Computed values

| Formula | Case | Functional | Remark | Adatom detachment energy (one atom, final state an isolated adatom) [eV] |
|---|---|---|---|---|
| a 3-atom Ni cluster on β-Si3N4(10-10) with 4.5 NH2 and 4.5 NH per nm² | lowest form found, unreacted with the surface | rev-vdW-DF2 | the same calculation in r2SCAN+rVV10 missed its lab check; may include a change of the surface itself; an atom lies within the surface; rests on an intact structure that is metastable against reacting with the surface | 1.67 |
| cluster of 5 iridium atoms on the (0001) face of α-Al<sub>2</sub>O<sub>3</sub> fluorinated with 15.3 bridging fluorine atoms per square nanometer | lowest total energy among the structures sampled, no cluster-surface reaction | PBEsol | the same calculation in r2SCAN+rVV10 missed its lab check; the program warned about an electronic state | 5.51 |
| Mn_3 cluster adsorbed on Al(111) | lowest total energy among the structures sampled, no cluster-surface reaction | r2SCAN+rVV10 | this method missed its lab check; rests on an intact structure that is metastable against reacting with the surface | 0.84 |
| Al_6 cluster on the clean TaC(100) surface | lowest total energy among the structures sampled, no cluster-surface reaction | r2SCAN+rVV10 | this method missed its lab check; a larger cell may hold a lower, longer shape | 0.47 |
| W_5 cluster on the clean IrO<sub>2</sub>(110) surface | lowest total energy among the structures sampled, no cluster-surface reaction | r2SCAN+rVV10 | this method missed its lab check; may include a change of the surface itself; a larger cell may hold a lower, longer shape; rests on an intact structure that is metastable against reacting with the surface; the thin slab distorts | 0.69 |
| 4-atom silver nucleus on the surface of monolayer MoSe<sub>2</sub> | lowest total energy among the structures sampled, no cluster-surface reaction | r2SCAN+rVV10 | this method missed its lab check; the program warned about an electronic state | 1.33 |
| Co_5 cluster on the clean RuAl(110) surface | lowest total energy among the structures sampled, no cluster-surface reaction | PBEsol | the same calculation in r2SCAN+rVV10 missed its lab check; a larger cell may hold a lower, longer shape | 0.53 |
| Mn_3 cluster on the clean GaAs(110) surface | lowest total energy among the structures sampled, no cluster-surface reaction | rev-vdW-DF2 | the same calculation in r2SCAN+rVV10 missed its lab check; an atom lies within the surface; includes a change of depth between the clusters; rests on an intact structure that is metastable against reacting with the surface | 0.45 |